formula & symmetry & method & result \\
\hline
LiMn3O4 & Immm & r²SCAN & maximum atomic magnetic moment μ_max 3.86 μ_B; volume magnetization μ_0M 0.00 T; absolute DOS spin polarization at E_F 0.0 %; FM stabilisation energy against the most favourable competing order -81 meV per magnetic atom \\
magnesium hydride & No. 61 & r²SCAN & magnetization M 0.00 μB/atom \\